Computed values

The band of the rock of CH3 bonded to Si (mixed with the antisymmetric Si-C stretch of CH3 bonded to Si; the 2nd highest in wavenumber of 3 such; 2 modes per cell) at the reacting site after the step SiMe3(NMe2) → SiMe3* + NMe2* on uncovered GaAs(110) (1.4 nm² per periodic cell) was studied in rev-vdW-DF2 (remark: the product may have lower forms), where its mean harmonic wavenumber weighted by IR intensity equals 734 1/cm.
Within rev-vdW-DF2, the band of the bend of OH bonded to Si (mixed with the Si-O stretch of OH bonded to Si; motion of the slab's own bonds; the lower in wavenumber of 2 such; one mode per cell) at the reacting site before the step O-SiMe3* + SiCl4 → O-SiCl3* + SiMe3Cl (earlier: SiMe3(NMe2) binds at O-H and loses NMe2 as HNMe2) on α-cristobalite SiO2(101) with 4.9 single silanols per nm² (1.6 nm² cell) (remark: such values missed their lab check in r2SCAN+rVV10) is found to have an ω_harm of 866 1/cm.
The band of the rock of CH3 bonded to N (the 3rd highest in wavenumber of 4 such; one mode per cell) at the reacting site after the step SiMe3(NMe2) → SiMe3* + NMe2* on clean Ge(100)-p(2×2) with buckled dimers (1.3 nm² per periodic cell) was studied in rev-vdW-DF2 (remark: the product may have lower forms), where its ω_harm equals 1070 1/cm.
The band of the umbrella of CH3 bonded to N (2 modes per cell) at the reacting site before the step NMe2* + H* → HNMe2 (earlier: HNMe2 dissociates at a bond to H) on bare Mo(110) (1.1 nm² cell) was studied in PBEsol (remark: such values missed their lab check in r2SCAN+rVV10), where its mean harmonic wavenumber weighted by IR intensity equals 1381 1/cm.
Within PBEsol at r²SCAN's lattice, Be on Ga's site next to a vacancy of As in CuAu-I ordered InGaAs2 (P-4m2) (In and Ga in alternate (001) planes (the real alloy is mostly random), charge +2, Cs symmetry, local vibrational mode: the highest of 3, mainly a stretch of As-Be) is found to have a harmonic frequency calculated in the 64-atom host supercell with one k-point of 533 1/cm.
A gain peak (mostly the bend of NH bonded to Mo and Si) in the infrared difference spectrum (after less before, reacting groups only, field normal to the surface, 20 cm-1 line width) of the step N-H* + Mo(NtBu)2(NMe2)2 → N-Mo(NtBu)2(NMe2)* + HNMe2 on β-Si₃N₄(0001) with NH₂ and NH coverages of 6.0 and 6.0 nm⁻² (1.5 nm² per periodic cell) was studied in r²SCAN+rVV10 (remark: such values missed their lab check in r2SCAN+rVV10; the product may have lower forms), where its ω_harm equals 1128 1/cm.
The band of the C-C stretch of CH3 bonded to C (the highest in wavenumber of 3 such; 3 modes per cell) at the reacting site after the step Si-H* + Hf(NEt2)4 → Si-Hf(NEt2)3* + HNEt2 on H/Si(100)-(2×1) at 1 ML coverage (one H on each dimerized Si) (1.2 nm² per periodic cell) was studied in r²SCAN+rVV10 (remark: the product may have lower forms), where its mean harmonic wavenumber weighted by IR intensity equals 1047 1/cm.
The band of the antisymmetric Mo-F stretch of F bonded to Mo (mixed with the Mo-O stretch of OH bonded to Hf and Mo; one mode per cell) at the reacting site after the step O-MoF5* + H2O → O-MoF4(OH)* + HF (earlier: MoF6 binds at O-H and loses F as HF) on hydroxylated m-HfO₂(1̄11) with 2.3 terminal and 2.3 bridging OH groups per nm² (1.3 nm² per periodic cell) was studied in r²SCAN+rVV10 (remark: such values missed their lab check in r2SCAN+rVV10; other bonds also changed, which the equation doesn't show; the product may have lower forms), where its ω_harm equals 629 1/cm and its ω_harm (D in place of H) equals 626 1/cm.
N substituting for O adjacent to a missing O atom in sapphire (aluminum oxide) (charge +3, C2 symmetry, local vibrational mode: the only one) was studied in RPBE at r²SCAN's lattice (remark: its lab check passed, but had no case like this), where its harmonic vibrational wavenumber equals 1015 1/cm.
Within r²SCAN, N substituting for O adjacent to N substituting for O in cubic scandia (charge +1, C2 symmetry, local vibrational mode: the only one, mainly a stretch of N-N) (remark: its lab check passed, but had no case like this) is found to have a harmonic vibrational wavenumber of 1108 1/cm and a harmonic wavenumber ν̃ with both of the defect's nitrogen-14 atoms replaced by nitrogen-15 of 1071 1/cm.
Within rev-vdW-DF2, the band of the C-C stretch of CH bonded to two C and Co (the lower in wavenumber of 2 such; one mode per cell) at the reacting site after the step CoCp(CO)2 → Co(C5H5)(CO)* + CO* on clean Ir(111) surface (1.0 nm² per periodic cell) (remark: such values missed their lab check in r2SCAN+rVV10; the product may have lower forms) is found to have an ω_harm of 1112 1/cm.
Cu substituting for Zn adjacent to an interstitial Li atom in wurtzite zinc(II) oxide (P6₃mc) (charge 0, Cs symmetry, local vibrational mode: the 2nd highest of 7) was studied in HSE06 at r²SCAN's lattice (remark: its lab check passed, but had no case like this), where its harmonic vibrational wavenumber equals 655 1/cm.
Within rev-vdW-DF2, the band of the bend of CH bonded to two C and Ru (the 3rd highest in wavenumber of 7 such; 2 modes per cell) at the reacting site after the step RuCp2 → Ru(C5H5)* + C5H5* on bare Ru(0001) (1.0 nm² cell) (remark: such values missed their lab check in r2SCAN+rVV10; the product may have lower forms) is found to have a mean harmonic wavenumber weighted by IR intensity of 1223 1/cm.
P substituting for S in zinc-blende ZnS (F4̄3m) (charge +3, C1 symmetry, local vibrational mode: the 2nd highest of 4 found about its light atoms, mainly a stretch of S-P) was studied in PBEsol at r²SCAN's lattice (remark: the defect has a further local mode, which wasn't calculated; the cell may be too small), where its harmonic frequency calculated in the 64-atom host supercell with one k-point equals 404 1/cm.
The band of the skeletal bend at C bonded to O, Ru and two W (mixed with the symmetric Ru-C stretch of CH2 bonded to C and Ru; 2 modes per cell) at the reacting site after the step Ru(dmbd)(CO)3 → Ru(dmbd)(CO)2* + CO* (dmbd = 2,3-dimethylbutadiene) on clean W(110) surface (1.1 nm² per periodic cell) was studied in r²SCAN+rVV10 (remark: such values missed their lab check in r2SCAN+rVV10; the product may have lower forms), where its mean harmonic wavenumber weighted by IR intensity equals 375 1/cm and its ω_harm (D in place of H) equals 367 1/cm.
Mn substituting for Ga adjacent to S substituting for N in wurtzite gallium(III) nitride (P6₃mc) (charge +1, Cs symmetry, local vibrational mode: the highest of 3, in a phonon gap) was studied in RPBE at r²SCAN's lattice (remark: its lab check passed, but had no case like this), where its harmonic vibrational wavenumber equals 400 1/cm.
Within r²SCAN+rVV10, the band of the Mo-Cl stretch of Cl bonded to Mo (one mode per cell) at the reacting site after the step MoO2Cl2 → MoO2Cl* + Cl* on uncovered InP(110) (1.5 nm² per periodic cell) (remark: the product may have lower forms) is found to have an ω_harm of 450 1/cm.
Within r²SCAN+rVV10, the band of the symmetric Mo-Cl stretch of Cl bonded to Cu and Mo (one mode per cell) at the reacting site after the step MoO2Cl2 → MoOCl2* + O* on clean Cu(111) surface (0.9 nm² per periodic cell) (remark: such values missed their lab check in r2SCAN+rVV10; the product may have lower forms) is found to have an ω_harm of 335 1/cm.
An interstitial H atom adjacent to an interstitial H atom in hexagonal lanthana (P3̄m1) (charge 0, C2h symmetry, local vibrational mode: the highest of 4, mainly a stretch of H-H) was studied in r²SCAN, where its harmonic vibrational wavenumber equals 4226 1/cm and its harmonic vibrational frequency of the doubly deuterated defect (both H → D) equals 2990 1/cm.
Within r²SCAN, B on Si's site next to Be on Si's site in 4H-SiC (P63mc) (4H polytype, charge -1, C1 symmetry, local vibrational mode: the 3rd highest of 3, mostly of atoms other than the defect's B and Be, in a phonon gap) (remark: its lab check passed, but had no case like this) is found to have a harmonic vibrational wavenumber of 708 1/cm and a harmonic vibrational frequency with carbon-13 substituted for carbon-12 at a neighbouring site 1.80 Å from the defect's beryllium atom of 698 1/cm.
Within RPBE at r²SCAN's lattice, N on O's site next to a vacancy of O in cubic Y2O3 (Ia-3) (charge 0, C1 symmetry, local vibrational mode: the only one, mainly a stretch of Y-N) (remark: its lab check passed, but had no case like this; may lie within the host's longitudinal optical band) is found to have a harmonic vibrational wavenumber of 639 1/cm.
Cd substituting for Ga adjacent to O substituting for P in 3C-gallium(III) phosphide (charge 0, C3v symmetry, local vibrational mode: the only one, in a phonon gap) was studied in r²SCAN (remark: its lab check passed, but had no case like this), where its harmonic vibrational wavenumber equals 291 1/cm, its harmonic frequency calculated in the 64-atom host supercell with one k-point equals 289 1/cm and its harmonic wavenumber after ¹⁶O → ¹⁸O isotopic substitution of the defect's oxygen equals 278 1/cm.
Se substituting for S adjacent to an interstitial H atom in molybdenite (molybdenum disulphide) (P6₃/mmc) (2H polytype, at the measured lattice, charge +1, C3v symmetry, local vibrational mode: the highest of 2, mainly a stretch of S-H) was studied in PBEsol, where its harmonic vibrational wavenumber equals 2279 1/cm.
Within r²SCAN+rVV10, the band of the O-H stretch of hydrogen-bonded OH bonded to two Zn (one mode per cell) at the reacting site after the step O-H* + WF6 → O-WF5* + HF on amorphous InGaZnO4 with 6.9 OH per nm² (1.2 nm² cell) (remark: such values missed their lab check in r2SCAN+rVV10; one small patch, and a learned potential made the glass; the product may have lower forms) is found to have an ω_harm of 3700 1/cm and an ω_harm (D in place of H) of 2695 1/cm.
The band of the antisymmetric Si-C stretch of CH3 bonded to Si (mixed with the rock of CH3 bonded to Si; 2 modes per cell) at the reacting site after the step Si-H* + SiMe3(NMe2) → Si-SiMe3* + HNMe2 on H:Si₀.₅Ge₀.₅(100)-2×1 with both atoms of every dimer singly H-terminated (1.2 nm² per periodic cell) was studied in r²SCAN+rVV10 (remark: one random arrangement of the alloy; the product may have lower forms), where its mean harmonic wavenumber weighted by IR intensity equals 693 1/cm and its ω_harm (D in place of H) equals 546 1/cm.
Within RPBE at r²SCAN's lattice, F substituting for O adjacent to a missing Hf atom in hafnium orthosilicate (I4₁/amd) (charge -1, C1 symmetry, local vibrational mode: the highest of 3 found about its light atoms, mainly a stretch of Si-F, in a phonon gap) (remark: its lab check passed, but had no case like this) is found to have a harmonic vibrational wavenumber of 814 1/cm.